Calculated properties

crystal; symmetry; system; method; remark; result
Y,Gd-codoped t-ZrO₂ (P42/nmc) with 3.12% Y and 3.12% Gd on the cation sublattice and 1.56% of O sites vacant for charge compensation; -; stress-free, one quasi-random Zr30YGdO63 cell; r2SCAN; the same calculation in r2SCAN+rVV10 missed its lab check; "⟨ε^S⟩, static relative permittivity 47.2; lowest principal low-frequency permittivity at constant strain, electronic plus ionic 20.7; intermediate principal static κ at fixed strain 58.8; highest principal static relative permittivity at constant strain 62.2"
adsorbed C₂H₅ on Mo(110) with preadsorbed CH₂CHCHCH₂ at 1.8 per nm²; -; 1.12 nm² cell; optB88-vdW//rev-vdW-DF2; "the same calculation in rev-vdW-DF2 missed its lab check on clean surfaces; the layer has a lower arrangement that the search missed"; "ΔEf [CH₄(g)/H₂(g) reference] 0.64 eV; coverage-induced change in adsorption energy from the clean surface (positive if weaker) 0.15 eV"
monoclinic HfO2; P21/c; C on O's site next to In on Hf's site, in its lowest form at each charge; DD-r2SCAN; "the pair may not be bound; not checked against measurements"; "relaxation volume for q = -3, EF at the VBM 17.9 Å^3; ΔV_rel (q = -3, EF = EC) 14.1 Å^3; slope of defect formation energy vs. (001) biaxial tensile strain, charge state -3, Fermi level at VBM -257 meV/%; linear coefficient of E_f(ε) for uniaxial stress in the [100] direction, ε > 0 in tension, charge state -3, εF at the VBM -237 meV/%"
amorphous Ga-Zn-O with Ga:Zn = 2:1; -; "O atom (bonded to 2 Ga and 1 Zn; 3.32 Å from the defect) at an O vacancy (charge 0; the missing O was bonded to 2 Ga and 1 Zn; nearest metals Zn at 1.3 Å, Ga at 1.6 Å, Ga at 2.8 Å, Ga at 3.2 Å and Ga at 3.5 Å)"; LAK on r2SCAN geometries; "such values missed their lab check; a learned potential made the glass; includes a lasting rearrangement of the glass"; ¹⁷O QCC (C_Q) 3.16 MHz
α-quartz SiO2(10-10) with 7.6 vicinal silanols per nm²; -; ordered monolayer of the aminosilane C16H37NSi (O-H* + R-SiMe2(NMe2) → O-SiMe2R* + HNMe2, R = dodecyl), 2.55 molecules per nm², 2 per cell; rev-vdW-DF2; "this kind of calculation missed its lab check; such tilts were far too large"; tail tilt ⟨θ⟩ from the surface normal 59 °
Ga₂O₃ (amorphous); -; reaction Ga-O + HF → Ga-F + H-O of one molecule with one Ga-O bond, at one 1.84 Å bond picked as typical, with the attacked Ga bonded to 5 O, and the leaving O to 3 Ga at angles of 99° and 129° to the bond, in the product; r2SCAN+rVV10; "a learned potential made the glass; other bonds change too; the attacked bond doesn't fully break"; "distance between the attacked Ga and the leaving O 2.02 angstrom; distance between the attacked Ga and the F of the molecule 1.95 angstrom; F(molecule)–H(transferred) distance 3.20 angstrom; d(O_leaving–H_transferred) 0.98 angstrom"
amorphous Ga-Zn-O with Ga:Zn = 1:5; -; "Zn atom (bonded to 5 O; to 4 O without the defect; 2.65 Å from the defect) at interstitial H (charge -1; as a hydroxyl; nearest metals Ga at 2.3 Å, Zn at 2.6 Å, Zn at 2.7 Å, Ga at 2.7 Å and Ga at 3.4 Å)"; r2SCAN; "not checked against measurements; a learned potential made the glass; metals trap two of the electrons, and in HSE06 such forms are almost never as stable as charge +1; without the cell's charged background, about 0.2 eV higher per unit of positive charge; with the core hole its sign may differ"; "Zn 1s XPS binding energy shift (initial-state approximation) referenced to the mean of all Zn sites in the defect-free film -0.30 eV; initial-state Zn 1s core-level shift (CLS) from the same atom's binding energy in the pristine structure -0.13 eV"
chlorinated α-Al₂O₃ (0001) surface with 5.1 terminal Cl and 5.1 bridging OH per nm²; -; reaction O-H* + SiCl4 → O-SiCl3* + HCl (first ligand exchange), 1.37 nm² cell; transition-state theory on HSE06-D3(BJ)//r2SCAN+rVV10; r2SCAN+rVV10 missed its lab check on barriers; "log10 of the gas-surface reaction rate per available site (s⁻¹) at a reactant partial pressure of 1 Torr and 100 °C -36.5; log10 of the gas-surface reaction rate per available site (s⁻¹) at a reactant partial pressure of 1 Torr and 200 °C -28.7; log10 of the gas-surface reaction rate per available site (s⁻¹) at a reactant partial pressure of 1 Torr and 300 °C -23.6; log10 of the gas-surface reaction rate per available site (s⁻¹) at a reactant partial pressure of 1 Torr and 400 °C -20.0; log10 k for the surface reaction of the adsorbed reactant (k in s⁻¹, 100 °C) -29.4; log10 k for the surface reaction of the adsorbed reactant (k in s⁻¹, 200 °C) -20.9"
Cu(hfac) adsorbed on Al/Cu-terminated θ-CuAl2(101); -; hfac: hexafluoroacetylacetonate; RPBE//rev-vdW-DF2; the same calculation in rev-vdW-DF2 missed its lab check; formation energy w.r.t. Cu(s) + H₂O(g) + CH₄(g) + HF(g) + H₂(g) 10.62 eV
CH₃CH₂OH* → CH₃CH₂O* + H*, Rh(111), 2.5 Me-amd nm⁻² precoverage; -; 1.57 nm² cell, Me-amd: N,N'-dimethylacetamidinate; optB88-vdW//rev-vdW-DF2; "the same calculation in rev-vdW-DF2 missed its lab check on clean surfaces' barriers; it binds differently on the clean surface; the clean surface's cell may differ in width"; coverage-induced shift of the transition-state energy from its clean-surface value, both relative to the gas phase -0.22 eV
Rh_i in a-C:H with 36 at.% H; -; charge -1, Fermi level at mid-gap, mean over cells' lowest sites; r2SCAN; "not checked against measurements; the glass is a bond-switching model; the glass settled further in some cells"; "dissolution energy relative to bulk Rh 2.20 eV; formation energy with μ_Rh set to the energy of an isolated Rh atom -3.21 eV"
F on O's site in amorphous InGaZnO4 of low density (4.75 g/cm³); -; at an O site originally bonded to Ga at 1.82 Å, In at 2.06 Å, In at 2.11 Å; HSE06 (relaxed in HSE06); "a learned potential made the glass; not checked against measurements; one site in one model"; Fermi level, counted upwards from the conduction band minimum, at which the ion takes two electrons and parts into a neutral O vacancy and a distant ion (charge +1) 0.18 eV
hydroxylated monoclinic ZrO2(-111), with 4.5 bridging OH per nm²; -; Si atom (bonded to C and 2 Cl, and to 2 O of the surface) of intact adsorbed Si(nPr)Cl3, coverage 0.75 per nm²; PBEsol ΔSCF on r2SCAN+rVV10 geometries; "not checked against measurements; partly dissociated, with a bond stretched by over 18%; at best metastable, as a reacted form is lower; a bond of the surface opens"; core-level Si 2p3/2 binding-energy shift (relative to Si bonded to C and 3 Cl in gaseous Si(nPr)Cl3) -1.89 eV
NiSi2; Fm-3m; neutral Ni vacancy, removed Ni referred to the pure element; PBEsol on rescaled r2SCAN geometries; not checked against measurements; defect formation enthalpy ΔHf 2.39 eV
the reaction Mo(Cp)* → Mo* + (Cp)* on Si-terminated Mo5Si3(110); -; -; harmonic transition-state theory on RPBE//rev-vdW-DF2; "the saddle has no imaginary mode on a rigid slab; a much lower path may exist"; "log10 of the forward rate coefficient in s⁻¹ at 200 °C -23.3; log10 of the forward rate coefficient in s⁻¹ at 300 °C -17.2; log10 of the forward rate coefficient in s⁻¹ at 400 °C -12.9; log10 of the reverse rate coefficient in s⁻¹ per surface site at 300 °C, for unit coverages of the reacting species 6.7"
amorphous multicomponent oxide with In, Ga and Zn cations in a mole ratio of 10:1:1; -; "In atom (bonded to 6 O; 3.56 Å from the defect) at interstitial H (charge -1; as H on metal; nearest metals In at 1.8 Å, Zn at 2.7 Å, In at 2.9 Å, In at 3.3 Å and Ga at 3.3 Å)"; LAK on r2SCAN geometries; "such values missed their lab check, which had only other elements; a learned potential made the glass; the structure isn't a minimum in HSE06; usually not the lowest form at this charge"; C_Q(¹¹⁵In) -231 MHz
bare Si0.5Ge0.5(100), with buckled dimers (p(2×2)); -; "surface Si atom (bonded to 3 Ge, and to N of the adsorbate; 0.3 Å below the adsorbate-free surface's top heavy atom) beside intact adsorbed SiMe3(NHSiMe3), coverage 0.82 per nm²"; r2SCAN on r2SCAN+rVV10 geometries; one random arrangement of the alloy; "Bader atomic charge q(Si) in the electronic ground state 0.60 e; Bader charge on Si in the core-hole state, including the charge of the hole -0.02 e"
AlSc; Pm-3m; one B atom captured by the Sc monovacancy, B next to 4 Al and 3 Sc, including the vacancy's formation, B taken from B2H6 with release of H2, removed Sc referred to the pure element; r2SCAN+rVV10 on rescaled r2SCAN geometries; "not checked against measurements; a site further from the vacancy may bind it more"; "solution energy without ZPE correction 2.75 eV; dissolution energy with r2SCAN zero-point correction 2.37 eV"
Ge(111) with 100% of its topmost atoms present as Ge–H (one H each); -; "band of the skeletal bend at Hf bonded to Ge and three N (mixed with the skeletal bend at N bonded to two C and Hf; torsion of CH3 bonded to N; one mode per cell) at the reacting site after the step Ge-H* + Hf(NMe2)4 → Ge-Hf(NMe2)3* + HNMe2, 1.2 nm² cell"; r2SCAN+rVV10; the product may have lower forms; "harmonic vibrational frequency 320 cm-1; harmonic wavenumber ν̃ of the deuterated analogue (D instead of H) 294 cm-1"
a bilayer of MoSSe (Se-Mo-S from the bottom) on MoSSe (S-Mo-Se from the bottom) sliding from AbA BcB to AbA CaC stacking; -; at +4% biaxial strain, sites lettered from the bottom, anions in capitals; optB86b-vdW; "the same calculation in r2SCAN+rVV10 missed its lab check; sensitive to the choice of valence shells"; shear soliton width (Frenkel-Kontorova model) 3.38 nm
La₂Si₂O₇ (amorphous); -; reaction Si-O + H2 → Si-H + H-O of one molecule with one Si-O bond, lowest found in a search over such bonds; PBE0-D3(BJ) on r2SCAN+rVV10 geometries; "the same calculation in r2SCAN+rVV10 missed its lab check on reaction energies; a learned potential made the glass; the search is unsure in glasses with a metal"; energy change on reaction, starting from the free gas and the gas-free glass (negative when favoured) 0.38 eV
CoSi; P2₁3; one I atom captured by the Si monovacancy; r2SCAN; "not checked against measurements; the small cell strains the interstitial, raising its energy"; "log10 of the vacancy concentration per host atom required to trap 50% of the I at 100 °C -116.1; log10 of the vacancy concentration per host atom required to trap 50% of the I at 400 °C -64.2; log10 of the vacancy concentration per host atom required to trap 50% of the I at 800 °C -40.1"
Ti at the coherently matched interface of an h-BN bilayer with Cu(111); -; one solute atom per 0.66 nm², matched at 1:1 surface cells, rotated by 0°, BN strained by 0.7% and 0.7%; rev-vdW-DF2; "not checked against measurements; an idealized interface, with no sites tried inside the BN"; lowest segregation energy, referenced to a substitutional site in bulk Cu (negative values favour segregation) -0.04 eV
zinc-blende CSi; -; migration of the Pt interstitial, path: the lowest for long-range travel, charge +2; HSE06; "a rival form or path lies close; not checked against measurements"; "minimum eigenvalue of ΔPij = Pij(saddle) − ⟨Pij(ground state)⟩, averaged over orientations, P being the elastic dipole tensor (positive for expansion) -33.1 eV; intermediate principal value of the saddle-point elastic dipole tensor relative to the orientation-averaged ground state (positive = expansive) 0.2 eV; ΔP_max, largest principal elastic dipole of the transition state after subtracting the orientation-averaged ground-state dipole (positive for dilatation of the crystal) 12.4 eV"
atomic Al adsorbed on Al/Cu-terminated η2-CuAl(001) (axes b < c < a); -; -; rev-vdW-DF2; -; "net atoms-in-molecules (AIM) charge of the adsorbate 0.25 e; adsorption-induced work function change at a coverage of one adsorbate per 1.23 nm² 0.18 eV; highest harmonic vibrational frequency of the adsorbate 209 cm-1"
unsupported (001) nanosheet comprising 6 cationic layers of m-Hf₀.₅Zr₀.₅O₂ (P21/c); -; Hf and Zr in alternate planes, 2×1 cell, bare, doped with 1 Si for Hf per 53 Å² cell, dopants in the outermost cation layer at the face with the lower vacuum level before doping; r2SCAN on r2SCAN+rVV10 geometries; "the same calculation in r2SCAN+rVV10 missed its lab check; includes a lasting rearrangement of the host"; Si segregation energy relative to the slab centre (negative if favourable) -1.592 eV per Si
the reaction MoCl4* → MoCl3* + Cl* on Si-terminated Mo3Si(110) precovered with 14.8 H per nm²; -; 1.35 nm² cell; RPBE//rev-vdW-DF2; "an adsorbed state may be short-lived; the saddle has no imaginary mode on a rigid slab; the layer rearranges into a higher form than its reference, and a lower one may exist"; activation energy from the adsorbed reactant 0.46 eV
ordered Hf₀.₅Zr₀.₅O₂; Pc; Y_Zr–Y_Zr, an ordered alloy, in its lowest form at each charge; HSE06; "the pair may not be bound; its two charges lie on unlike sites or axes; not checked against measurements"; "CTL (0/-2) referenced to the valence band edge, cell volume changed hydrostatically by -1.5% 1.022 eV; CTL (0/-2) referenced to the valence band edge, cell volume changed hydrostatically by +1.5% 1.075 eV; Fermi level above EV at which the stable charge state changes between 0 and -2, with -2% biaxial strain in the (001) plane 1.009 eV; Fermi level above EV at which the stable charge state changes between 0 and -2, with +2% biaxial strain in the (001) plane 1.091 eV; (0/-2) charge transition level above the VBM at -1% strain under uniaxial stress along [100] 1.057 eV; (0/-2) charge transition level above the VBM at +1% strain under uniaxial stress along [100] 1.040 eV"
single O₂ molecule on free-standing monolayer hexagonal BN with a ten-atom hole made of two fused rings, each of the 8 atoms at its rim capped by one H; -; the relaxed defect's two sides differ, and one is called the upper; r2SCAN+rVV10; "r2SCAN+rVV10 missed its lab check on the few such cases measured; the molecule can also react with the sheet"; "energy at the top of the permeation barrier, measured from the gas-phase level 0.049 eV; energy of the upper-side physisorbed state relative to the separated gas and sheet, negative if bound -0.120 eV; barrier to pass through the sheet from the upper-side physisorption well 0.168 eV"
Mn monomer on W(211); -; -; transition-state theory on RPBE with PBEsol's prefactor; the same calculation in r2SCAN+rVV10 missed its lab check on barriers; "surface-diffusion hop rate per path, lowest-barrier direction, 25 °C 820000 s⁻¹; surface-diffusion hop rate per path, lowest-barrier direction, 100 °C 1.8e+07 s⁻¹; surface-diffusion hop rate per path, lowest-barrier direction, 250 °C 5.8e+08 s⁻¹; surface-diffusion hop rate per path, lowest-barrier direction, 400 °C 4.1e+09 s⁻¹"
amorphous multicomponent oxide with In, Ga and Zn cations in a mole ratio of 3:2:1; -; "In atom (bonded to 5 O; to 6 O without the defect; 2.30 Å from the defect) at interstitial H (charge -1; as a hydroxyl; nearest metals Ga at 2.3 Å, In at 2.3 Å, In at 2.6 Å, In at 2.9 Å and Ga at 2.9 Å)"; r2SCAN; "not checked against measurements; a learned potential made the glass; it may ionize in a larger cell; metals trap two of the electrons, and in HSE06 such forms are almost never as stable as charge +1; without the cell's charged background, about 0.2 eV higher per unit of positive charge; with the core hole its sign may differ"; "In 1s XPS binding energy shift (initial-state approximation) referenced to the mean of all In sites in the defect-free film -0.12 eV; initial-state In 1s core-level shift (CLS) from the same atom's binding energy in the pristine structure -0.12 eV"
breaking of the Cd-Se bond in a cluster model of CdSe, Cd(OH)(H₂O)₂-SeH, on reaction with HBr in the aqueous phase; -; 3 further explicit waters, etchant at 1 mol/L, its parts already together, a path on which the metal first binds the new group; PBE0-D3(BJ)/SMD//B3LYP-D4; "this method missed its lab check; includes the metal's uptake of water; the metal may hold too few waters"; "complexation free energy at 25 °C (reactant complex minus separated reactants) -69.7 kJ mol⁻¹; first transition-state free energy referenced to the reactants at infinite separation (cadmium–bromine bond formation, 25 °C) -60.3 kJ mol⁻¹; ΔG(separated reactants → intermediate) at 25 °C, with the bond still intact and a new ligand other than water on the metal -95.2 kJ mol⁻¹; Gibbs energy of the Cd–Se cleavage transition state (TS2) at 25 °C measured from the reactants at infinite separation -35.4 kJ mol⁻¹; G_rel of the product complex (25 °C, reference: infinitely separated reactants) -38.2 kJ mol⁻¹"